Compound & Case & Method & Remark & Shift in bulk-based ionization potential from the bare-slab value (averaged over both surfaces) [eV] \\
\hline
a free-standing (101) film of 8 cation layers cut from polar orthorhombic (Pca21) ZrO2 & polar axis c, at +1.5% biaxial strain, with 1 × (OH⁻ added on the positive face and H⁺ added on the negative face) per 38 Å² cell & HSE06 on r2SCAN+rVV10 geometries & not checked against measurements; the bare film is only metastable; sensitive to the arrangement of H & 0.12 \\